Simulation summary

## monoclinic ZrO2 (P21/c)
DFT (PBE) results
remark: doubtful: it includes the strain energy of another functional's geometry
ΔE vs. fluorite phase: -70.04 meV atom⁻¹